When [Ni(C₄H₄O₄)(H₂O)₅] dissolved in water (octahedral, triplet, ligand bound by 1 carboxyl O; ligand, in any protonation state: succinate) is calculated with ωB97M-V/SMD//B3LYP-D4 with no outer waters, the intrinsic atomic orbital charge on Ni is 1.39 e, the intrinsic atomic orbital charge on the succinate ligand is -1.59 e, the mean intrinsic atomic orbital charge per water ligand is 0.04 e, the intrinsic atomic orbital charge on the most positive H is 0.433 e and the spin population on Ni is 1.78.
We ran ωB97M-V/SMD//B3LYP-D4 with no outer waters on [NiF₂(H₂O)₄]⁺ in aqueous solution (octahedral, S = 1/2) and found that its intrinsic atomic orbital charge on Ni is 1.67 e, its mean intrinsic atomic orbital charge per F ligand is -0.65 e, its mean intrinsic atomic orbital charge per water ligand is 0.15 e, its intrinsic atomic orbital charge on the most positive H is 0.444 e and its spin population on Ni is 0.91.
We ran ωB97M-V/SMD//B3LYP-D4 with no outer waters on [Ni(C₂H₄NO₂)(OH)(H₂O)₃] dissolved in water (octahedral, triplet, ligand bound by 1 amine N and 1 carboxyl O; ligand, in any protonation state: glycinate) and found that its intrinsic atomic orbital charge on Ni is 1.36 e, its intrinsic atomic orbital charge on the glycinate ligand is -0.75 e, its mean intrinsic atomic orbital charge per water ligand is 0.05 e, its intrinsic atomic orbital charge on the hydroxide ligand is -0.76 e, its intrinsic atomic orbital charge on the most positive H is 0.428 e and its spin population on Ni is 1.75.